Q: What does LAK on r2SCAN geometries give for an O atom (bonded to 2 In and 2 Zn; 3.08 Å from the defect) at interstitial H (charge -1; as H on metal; nearest metals Zn at 1.6 Å, Zn at 2.0 Å, Zn at 2.5 Å, Zn at 2.7 Å and Zn at 3.1 Å) in amorphous 1:1:4 indium-gallium-zinc oxide (remark: such values missed their lab check; a learned potential made the glass; usually not the lowest form at this charge)?
A: The quadrupole coupling C_Q of ¹⁷O is -3.26 MHz.

Q: What does harmonic transition-state theory on optB88-vdW//rev-vdW-DF2 give for the reaction CHNH* → CH* + NH* on Si-terminated MnP-type RhSi(011) (axes b < a < c) (remark: the same calculation in rev-vdW-DF2 missed its lab check on barriers)?
A: The log10 of the forward rate constant in s⁻¹ (200 °C) is -5.0, the log10 of the forward rate constant in s⁻¹ (300 °C) is -1.8, the log10 of the forward rate constant in s⁻¹ (400 °C) is 0.4 and the log10 of the backward rate constant in s⁻¹ (300 °C, per site at unit coverages) is 9.2.

Task: estimate the HSE06 on r2SCAN geometries result for a Ga atom (bonded to 5 O at 1.85 to 2.15 Å) in amorphous 2:3:1 indium-gallium-zinc oxide (pristine, quenched model 2) (remark: such values missed their lab check; a learned potential made the glass).
Answer: quadrupole coupling C_Q of ⁷¹Ga -20.8 MHz

Q: What does B3LYP-D4/C-PCM with no outer waters give for [MoO₂F₂(H₂O)₂] in water (singlet state, distorted octahedral geometry)?
A: The bond length from Mo to F is 1.906 Å, the bond length from Mo to oxo is 1.693 Å, the shortest bond length from Mo to water is 2.322 Å and the longest bond length from Mo to water is 2.357 Å.

Q: What does r2SCAN + SOC + Boltzmann transport with a constant mean free path give for BaCd₁₁ [I4₁/amd] (geometry optimized at the r²SCAN level) (remark: not checked against measurements)?
A: The transverse orbital magnetoresistance Δρ/ρ (averaged over three axes, with field times mean free path at 100 T nm) is 4.5 %, the transverse orbital magnetoresistance Δρ/ρ (averaged over three axes, with field times mean free path at 1000 T nm) is 74 %, the longitudinal orbital magnetoresistance Δρ/ρ (averaged over three axes, with field times mean free path at 100 T nm) is 2.4 % and the longitudinal orbital magnetoresistance Δρ/ρ (averaged over three axes, with field times mean free path at 1000 T nm) is 24 %.

Q: What does r2SCAN+rVV10 give for the reaction GaCH3(g) → GaCH3* (adsorption of a growth species) on bare GaN(101̄0) (surface supercell of 1.32 nm²) (remark: not checked against measurements)?
A: The adsorption energy (negative if bound) is -2.62 eV.

Task: estimate the rev-vdW-DF2 result for Cl substituting for one Al atom at a depth of 1.1 Å in Al-terminated Al₃Ti(110) (Cl shifts off the site during geometry optimization) (remark: this method missed its lab check on pure metals).
Answer: substitution energy (Cl taken from gaseous HCl minus ½ H2, Al returned to solid Al) 0.71 eV and segregation energy (from the like site 4.0 Å deep, negative if this site is favored) -0.67 eV

Task: estimate the r2SCAN+rVV10//rev-vdW-DF2 result for adsorbed atomic Br on Si-terminated Mo₅Si₃(110) (remark: the same calculation in rev-vdW-DF2 missed its lab check).
Answer: adsorption energy (negative if bound) -3.56 eV and formation energy (against HBr(g) and H2(g)) -1.87 eV

Q: What does DFT (LDA) give for B1-phase Ga₀.₇₅Sc₀.₂₅N with Lu occupying 16.7% of cation sites (0 GPa, Ga₂₈Sc₁₂Lu₈N₄₈ quasirandom supercell, single configuration) (remark: the same calculation in r2SCAN+rVV10 missed its lab check)?
A: The energy relative to the wurtzite phase is 233.1 meV per formula unit.

Task: estimate the RPBE//rev-vdW-DF2 result for dissociation of adsorbed AlClI₂ into adsorbed AlClI and an adsorbed I atom on Al-terminated γ-TiAl(110) (remark: this method puts whole depositions too far uphill).
Answer: reaction energy (each species adsorbed separately) -0.07 eV

Q: What does DD-PBE0 on HSE06 geometries give for a cobalt dopant on a gallium site in beta-Ga₂O₃ (charge +1, spin 1/2, on the Ga site with 6 O at a mean 2.00 Å, about Cs symmetry, nucleus: Ga with 4 O at 1.83 to 1.91 Å, 3.4 Å from the atom with the most spin, mean of 2 alike) (remark: the isotropic part lacks core polarization)?
A: The isotropic ⁶⁹Ga hyperfine coupling a is 7.73 MHz and the axial ⁶⁹Ga hyperfine coupling b (A∥ = a + 2b) is 0.62 MHz.

Q: What does ωB97M(2)//PBE0-D3(BJ) give for the gas-phase reaction Ga(vinyl)Cl2 → GaCl2 + vinyl (remark: not checked against measurements)?
A: The bond dissociation enthalpy at 298 K is 354.3 kJ/mol.

Task: estimate the ωB97M-V/SMD//B3LYP-D4 result for neutral hydrolysis of the Si–C bond of the SiC or SiCO model cluster SiF₃-CH(SiH₃)₂ in water (associative pathway in pure water, 3 extra explicit H2O) (remark: this method missed its lab check).
Answer: Gibbs energy of the reactant complex relative to the separated reactants (25 °C) 19.4 kJ/mol, Gibbs energy of the first transition state relative to the separated reactants (2 Si-O bonds form, 25 °C) 63.4 kJ/mol, Gibbs energy of the intermediate relative to the separated reactants (adduct, 25 °C) 34.6 kJ/mol, Gibbs energy of the second transition state relative to the separated reactants (Si-C breaks and H transfer, 25 °C) 143.6 kJ/mol and Gibbs energy of the product complex relative to the separated reactants (25 °C) -52.2 kJ/mol

Task: estimate the DFT (LDA) result for Al-doped rutile TiO₂ with 2 Al replacing Ti and 1 O vacancy per 8 formula units ((110) epilayer, -2% biaxial strain, most stable atomic arrangement identified, sp. gr. Cm, ideal rutile crystal axes chosen so that a ≤ b) (remark: the same calculation in PBEsol on the r2SCAN+rVV10 structure missed its lab check).
Answer: optical permittivity along a 5.47, optical permittivity along b 5.47 and optical permittivity along c 6.35

Task: estimate the DFT-r2SCAN result for Cl diffusion along the coincidence interface of Mo(110) with Ti-terminated TiN(111) (surface cell ratio 14:13, misorientation 0.8°, ε1 = 0.2% and ε2 = -2.7% in TiN) (remark: this method missed its lab check; an idealized interface).
Answer: migration barrier of the Cl interstitial or interstitialcy (along [-111]) 2.19 eV and migration barrier of the Cl interstitial or interstitialcy (along [1-12]) 2.19 eV

Task: estimate the ωB97M-V/SMD//B3LYP-D4 result for the aqueous cleavage of the Si-O bond of Si(OH)2-O in the ring Si(OH)2O(SiH2O)4 (a cluster model of SiO2) by water (helped by H3PO4) (3 additional explicit water molecules, 1 M etchant, associative mechanism) (remark: this method missed its lab check).
Answer: Gibbs energy barrier at 25 °C (largest rise from the reactants or any minimum reached first) 88.8 kJ/mol, log10 of the Eyring rate per bond in s⁻¹ (25 °C, 1 mol/L of etchant) -2.8 and log10 of the second-order Eyring rate constant per bond in L mol⁻¹ s⁻¹ (25 °C, dilute limit) -2.8